With PBEsol, we obtain for La3Cu3Sb4 [I-43d] (at 4 GPa) a median energy of the optical transitions of 2.134 eV.

Calculations on LiNdSe2 [R-3m] with r2SCAN yield an elastic Debye temperature of 220.9 K.

Calculations on V2Cu3Pd3 [Fmmm] with HSE06 yield a formation energy of -0.30 eV/atom.

With PBEsol+SOC, we obtain for cupric molybdate-III (remark: not the ground state; doubtful) a density of states within about 0.4 eV of the Fermi level of 0.355 states/eV per atom and a largest spin moment on one atom of 0.001 μB.

With HSE06, we obtain for BaAg2MnTe4 [I222] a net magnetic moment of 0.42 μB/atom.

With PBEsol, we obtain for Pd2AuCuSn4 [P-31m] a volume of 20.0 Å³/atom.

Calculations on MgCdZn2O4 [R3m] (-2% uniaxial strain along [0001]) with PBEsol yield a volume of 12.7 Å³/atom.

Calculations on LiSc2BiO6 [R3] (-2.25% biaxial strain in the (0001) plane, other dimensions held) with PBEsol yield a theoretical band gap of 2.31 eV.

Calculations on Y5O [R-3m] with r2SCAN yield an elastic constant C33 of 114.0 GPa, an elastic constant C44 of 16.41 GPa, a Poisson's ratio (Hill average) of 0.295, a longitudinal speed of sound in a polycrystal of 4.249 km/s, a transverse speed of sound in a polycrystal of 2.290 km/s and an elastic Debye temperature of 254.6 K.

Calculations on ordered ZnSe0.2Te0.8 [I-4m2] with r2SCAN yield an elastic Debye temperature of 237.9 K.

With PBEsol, we obtain for Ag3InGa2Se6 [C2/m] a formation energy of -0.30 eV/atom.

With OFR2, we obtain for W6AgSe8 [R-3] a density of states within about 0.4 eV of the Fermi level of 0.553 states/eV per atom.

Calculations on BaAuGa2 [Cmcm] (on the lattice of BaCuGa2) with r2SCAN+SOC yield a density of states within about 0.2 eV of the Fermi level of 0.380 states/eV per atom.

Calculations on MgSbS2I [C2/m] with HSE06 yield a volume of 25.6 Å³/atom.

With PET-OMat-S (machine-learned potential), we obtain for MnFe2Pt2Ni5 [P4mm] a shear modulus (Hill average) of 71.40 GPa, a Young's modulus (Hill average) of 189.5 GPa, an elastic constant C11 of 297.1 GPa, an elastic constant C12 of 96.79 GPa, an elastic constant C13 of 157.4 GPa and an elastic constant C33 of 227.6 GPa.

Calculations on cobalt phosphoselenide (CoPSe) [P21/c] with HSE06 yield a theoretical band gap of 0.92 eV.

Calculations on InGa4AlN6 [Pmm2] with HSE06 yield a density of 5.914 g/cm³, a mean distance to the nearest neighbour of 1.955 Å, a lattice constant a of 3.215 Å, a lattice constant b of 3.216 Å, a lattice constant c of 13.71 Å and a mean distance from the N site to its 4 nearest neighbours of 1.974 Å.

With PBEsol, we obtain for PtNi2Ga [I-4m2] (at 10 GPa) a theoretical band gap of 0.00 eV.

With PET-MAD-S 1.6 (machine-learned potential), we obtain for Hf3Sn [Cmcm] a volume of 21.5 Å³/atom.

Calculations on Ba2TlNbO6 [R-3] with rev-vdW-DF2 (remark: doubtful: it includes the strain energy of another functional's geometry) yield an energy relative to the I4/m structure of 0.36 meV/atom.

Calculations on Rb4KNaLi2Te4 [I-42m] (on the lattice of Rb4NaAgLi2Te4) with TPSSh yield a theoretical band gap of 3.15 eV.

Calculations on H-type lanthanum pyrosilicate [P-1] (+0.75% uniaxial strain along [010]) with r2SCAN+SOC yield a theoretical band gap of 5.32 eV.

Calculations on a 2D form of NbMoTe4 with optB86b-vdW yield a density of states within about 0.2 eV of the Fermi level of 0.429 states/eV per atom.

Calculations on Fe4Al3Ge [P4/mmm] with PBEsol+SOC yield a net magnetic moment of 0.22 μB/atom.